Formula & Symmetry & System & Functional & Remark & Result \\
\hline
La/Ta co-doped tetragonal Hf$_{0.5}$Zr$_{0.5}$O$_{2}$ (P42/nmc) with 3.12% La and 3.12% Ta on the cation sites & - & stress-free, one quasi-random Hf15Zr15LaTaO64 cell & LDA & not checked against measurements & shortest edge length of the pseudo-cubic unit cell 5.031 Å; intermediate-length cell edge in the pseudocubic setting 5.037 Å; max(a$_{pc}$, b$_{pc}$, c$_{pc}$) 5.127 Å \\
niobium & Im$\bar{3}$m & cleavage on the (110) plane & r2SCAN & this method missed its lab check; leaves out plastic flow and lattice trapping & Griffith K_Ic for the least tough crack-front direction 0.56 MPa m^0.5; maximum Griffith mode-I fracture toughness over crack-front directions 0.62 MPa m^0.5 \\
hydrogen-terminated silicon (100)-(2×1) with one hydrogen atom at each end of every dimer & - & band of the antisymmetric deformation of CH3 bonded to N (the higher in wavenumber of 2 such; one mode per cell) at the reacting site after the step Si-H* + Hf(NEtMe)4 → Si-NEtMe* + HfH(NEtMe)3, 1.2 nm² cell & rev-vdW-DF2 & not checked against measurements; the product may have lower forms & infrared band strength per cell for out-of-plane polarisation 0.1 km/mol \\
TiN(100) (clean surface) & - & C atom (bonded to 2 N, and to Ti of the surface) of intact adsorbed 1,3-dimethylimidazol-2-ylidene, coverage 0.86 per nm² & RPBE ΔSCF on r2SCAN+rVV10 geometries & its lab check passed, but had no case like this; the hole is probably overscreened in this small cell & Fermi-referenced C 1s XPS binding energy calibrated to a single measured peak 285.68 eV \\